First-principles data

Y5Pb2O12 [C2/m], on the lattice of Y5Ge2O12 by r²SCAN → lowest optical phonon at the zone centre (negative if imaginary) 51.82 cm⁻¹